First-principles data

* 4H-SiC, La-on-C substitution, substitution at the 2b Wyckoff site, 4-fold coordinated by silicon, mean distance 1.88 Å, chemical potentials set to those of the pure elements: HSE06 (remark: a hybrid suits this metal reservoir poorly; not checked against measurements) E_form at the VBM (q = -1) 14.49 eV
* zinc-blende AlAs [F-43m], Rh on Al's site, in the growth that favours it most, with chemical potentials relative to the elements of -1.3 eV for Rh and -1.03 eV for Al: r2SCAN with HSE06 band edges + a polaron self-interaction correction (remark: not checked against measurements) E_form at the VBM (q = +1) 1.95 eV
* wurtzite CdS [P63mc], La on Cd's site, in the growth that favours it most, with chemical potentials relative to the elements of -3.97 eV for La and 0 eV for Cd: r2SCAN+rVV10 with HSE06 band edges + a hydrogenic model with r2SCAN's band mass (remark: not checked against measurements) E_form at the VBM (q = 0) 1.68 eV
* α-Al2O3 [R-3c], Cu at an interstitial site, dopant-favourable growth limit, μ_Cu − μ_Cu(elemental) = 0 eV: r2SCAN with HSE06 band edges (remark: a lower state may be missing; not checked against measurements) E_form at the VBM (q = +2) -1.09 eV, E_form at the VBM (q = +1) 1.79 eV, E_form at the VBM (q = -1) 16.25 eV, E_form at the VBM (q = -2) 24.46 eV, E_form at the VBM (q = -3) 33.10 eV, energy of defect formation with the Fermi level at the gap centre 5.85 eV
* zinc-blende AlSb, Mn-on-Al substitution, dopant-favourable growth limit, (Δμ_Mn, Δμ_Al) = (-0.43, -0.3) eV with respect to the elements: r2SCAN+rVV10 with HSE06 band edges (remark: not checked against measurements) E_form at the VBM (q = 0) 1.31 eV, E_form at the VBM (q = -1) 1.55 eV, energy of defect formation with the Fermi level at the gap centre 0.67 eV
* ordered Hf0.5Zr0.5O2 [P-1], S-on-O substitution, ordered alloy, Wyckoff position 2i with 1 Hf, 2 Zr and 1 O neighbors at an average distance of 2.20 Å, most favorable growth conditions for this defect, Δμ_S = -0.11 eV, Δμ_O = -2.95 eV: r2SCAN with HSE06 band edges (remark: an unsure finite-size correction; not checked against measurements) E_form at the VBM (q = +6) -6.78 eV, E_form at the VBM (q = +5) -5.17 eV, E_form at the VBM (q = +4) -4.60 eV
* B-Ta2O5 [C2/c], Se-on-O substitution, 8f site, CN = 2 (Ta), mean bond length 1.92 Å, with elemental-phase reservoirs: HSE06 (remark: an unsure finite-size correction; not checked against measurements) E_form at the VBM (q = +6) -9.18 eV
* diamond-cubic Ge, Pd at an interstitial site, dopant-favourable growth limit, μ_Pd − μ_Pd(elemental) = -0.84 eV: r2SCAN with HSE06 band edges (remark: an unsure finite-size correction; a lower state may be missing; the defect may not keep this charge in a larger cell; not checked against measurements) E_form at the VBM (q = +2) 2.27 eV, E_form at the VBM (q = +1) 2.15 eV